Simulation summary

| Compound | Space group | Case | Theory | Remark | Result |
|---|---|---|---|---|---|
| tetragonal Mg12CdAgIn2 | No. 139 | - | DFT-r2SCAN | - | average DOS within approximately ±0.4 eV of the Fermi level 0.381 states/eV per atom |
| rhombohedral ZrTa4C5 | No. 166 | B substituting for C (site 3 of 3), 20% B | DFT-PBEsol | - | average DOS within approximately ±0.4 eV of the Fermi level 0.300 states/eV per atom |
| monoclinic BAlAsSb | No. 8 | - | DFT-PBEsol | - | average DOS within approximately ±0.4 eV of the Fermi level 0.090 states/eV per atom; highest Gamma-point phonon wavenumber of the calculated cell 585.2 cm-1 |
| orthorhombic Co2PtNi | No. 47 | neutral interstitial H, 32-atom cell | DFT-PBEsol | - | average DOS within approximately ±0.4 eV of the Fermi level 1.115 states/eV per atom; spin polarisation near the Fermi level -63.75 %; total spin magnetic moment of the cell 36.4 μB; largest local spin magnetic moment μ_spin 1.785 μB |
| cubic NbO | No. 221 | neutral Nb vacancy, 24-atom cell | DFT-PBE | - | average DOS within approximately ±0.4 eV of the Fermi level 0.374 states/eV per atom |
| tetragonal VCoPd3Ni3 | No. 115 | - | DFT-PBEsol | - | average DOS within approximately ±0.4 eV of the Fermi level 1.277 states/eV per atom; spin polarisation near the Fermi level -59.71 %; largest local spin magnetic moment μ_spin 1.933 μB |
| CoNiSi4 | P4/mmm | Fe substituting for Ni, 1 in 4 | DFT-PBEsol | - | average DOS within approximately ±0.4 eV of the Fermi level 0.270 states/eV per atom |
| Ti4CS | F222 | - | DFT-PBEsol | - | average DOS within approximately ±0.4 eV of the Fermi level 0.683 states/eV per atom |
| hexagonal TaW3Se8 | No. 187 | - | GFN1-xTB (tight binding) | - | average DOS within approximately ±0.4 eV of the Fermi level 0.280 states/eV per atom |
| monoclinic Pt3PdGe2Si2 | No. 6 | - | rev-vdW-DF2 | - | average DOS within approximately ±0.4 eV of the Fermi level 0.269 states/eV per atom |
| ThCr4Al8 | I4/mmm | neutral Th-on-Al antisite (12-fold site), 26-atom cell | DFT-r2SCAN | doubtful | average DOS within approximately ±0.4 eV of the Fermi level 0.591 states/eV per atom; spin polarisation near the Fermi level 0.25 %; total spin magnetic moment of the cell 0.174 μB; largest local spin magnetic moment μ_spin 2.472 μB |
| rhombohedral AlCu | No. 166 | Ag substituting for Cu, 1 in 16 | DFT-PBE | - | average DOS within approximately ±0.4 eV of the Fermi level 0.306 states/eV per atom |